Computed values

With r²SCAN, we obtain for a substitutional Ge impurity at the Mg site in rock salt magnesium monoxide (zero net charge) an on-site force constant of Ge (in any direction) of 10.9 eV/Å². With GGA-PBEsol, we obtain for rutile germanium oxide (space group #136) an on-site force constant of Ge (softest direction) of 21.4 eV/Å², an on-site force constant of Ge (intermediate direction) of 23.1 eV/Å² and an on-site force constant of Ge (stiffest direction) of 36.2 eV/Å². Calculations on a substitutional Ge impurity at the Sn site in rutile tin(IV) oxide (zero net charge) with HSE yield an on-site force constant of Ge (softest direction) of 17.8 eV/Å², an on-site force constant of Ge (intermediate direction) of 19.5 eV/Å² and an on-site force constant of Ge (stiffest direction) of 28.4 eV/Å². With HSE, we obtain for Ge on As's site in zinc-blende AlAs (space group F-43m) (charge -1) an on-site force constant of Ge (in any direction) of 12.1 eV/Å².